According to r2SCAN+U, V6KO11 [P2_1, monoclinic] has a nearest neighbours (V–O) of 1.73 Å and a nearest neighbours (K–O) of 2.77 Å. According to HSE06 hybrid DFT, K2PaBr6 [P21/c] has a calculated band gap of 3.35 eV. At the r2SCAN meta-GGA level, Ta6Nb5Ir [Immm] shows a mean Bader charge (Ta) of 0.22 e, a mean Bader charge (Nb) of 0.14 e and a mean Bader charge (Ir) of -2.03 e. According to r2SCAN meta-GGA, Ga6ZnMg5 [Immm, orthorhombic] has a width of hyperbolic range of 0.00 eV and a mean interband ε2 from 800 to 2500 nm of 35. At the r2SCAN+rVV10 level, Ni3La4Sb8 [I-42m, tetragonal] shows a states at the Fermi level per eV per atom of its element (La 5d) of 0.44, a states at the Fermi level per eV per atom of its element (La 4f) of 0.10, a states at the Fermi level per eV per atom of its element (Ni 3d) of 0.73, a states at the Fermi level per eV per atom of its element (Sb 5s) of 0.027 and a states at the Fermi level per eV per atom of its element (Sb 5p) of 0.38. According to r2SCAN meta-GGA, TiNa2O3 [C2/c, monoclinic] has a bulk over shear modulus of 2.15, a longitudinal sound speed of 6.49 km/s, a transverse sound speed of 3.48 km/s, a mean sound speed of 3.89 km/s, a Debye temperature of 489 K and a minimum lattice thermal conductivity of 1.3 W/(m K). According to r2SCAN meta-GGA, RhTiHf [P4/nmm, tetragonal] has an interband ε2 (0.5 eV) of 80, an interband ε2 (0.75 eV) of 51, an interband ε2 (1 eV) of 38, an interband ε2 (1.25 eV) of 32, an interband ε2 (1.5 eV) of 27 and an interband ε2 (2 eV) of 30. According to r2SCAN meta-GGA, InPtSc [Pnma, orthorhombic] has a nearest neighbours (Pt–In) of 2.68 Å and a nearest neighbours (Sc–Pt) of 2.74 Å. At the r2SCAN meta-GGA level, MgNiAs [Pnma] shows a plasma frequency of 3.80 eV, a rms Fermi velocity of 4.26 ×10⁵ m/s, a resistivity times mean free path of 15.2 ×10⁻¹⁶ Ω m², a lowest plasma frequency of 2.36 eV, a highest plasma frequency of 5.18 eV and a resistivity times mean free path along best axis of 8.08 ×10⁻¹⁶ Ω m². At the r2SCAN meta-GGA level, AlGa2Au6 [P-62m, hexagonal] shows an interband ε2 (0.5 eV) of 148, an interband ε2 (0.75 eV) of 71, an interband ε2 (1 eV) of 47, an interband ε2 (1.25 eV) of 29, an interband ε2 (1.5 eV) of 24 and an interband ε2 (2 eV) of 20. According to r2SCAN+rVV10, C13H13AgN4O4S [P-1, triclinic] has an electron density of states mass of 16 m_e, an effective density of conduction states at 300 K of 1.6e+21 per cm³, a distance to the next conduction band of 0.01 eV, a hole mass of 14 m_e, a hole density of states mass of 7.4 m_e and an effective density of valence states at 300 K of 5e+20 per cm³. At the r2SCAN+rVV10 level, MnLiCs2S4 [Fddd, orthorhombic] shows a volume of 29.0 Å³ per atom. According to r2SCAN+rVV10, Mo2KCs3S8 [P-3m1, trigonal] has a band centre from the valence band top (filled shells, S 3p) of -1.56 eV. At the HSE06 hybrid DFT level, Ta2O3(SeO4)2 [R-3m] shows a calculated least direct gap of 4.45 eV, a calculated band gap with spin-orbit coupling of 4.38 eV and a calculated least direct gap with spin-orbit coupling of 4.38 eV. According to r2SCAN meta-GGA, AlNbTa2 [P4/mmm, tetragonal] has an electrons per atom (filled shells, Ta 5d) of 4.0, a band centre from the Fermi level (filled shells, Ta 5d) of -2.13 eV, an electrons per atom (filled shells, Nb 4d) of 4.4, a band centre from the Fermi level (filled shells, Nb 4d) of -2.01 eV, an electrons per atom (filled shells, Al 3p) of 2.4 and a band centre from the Fermi level (filled shells, Al 3p) of -2.89 eV. At the r2SCAN meta-GGA level, ScNi4P2 [P42/mnm] shows a volume of 12.0 Å³ per atom.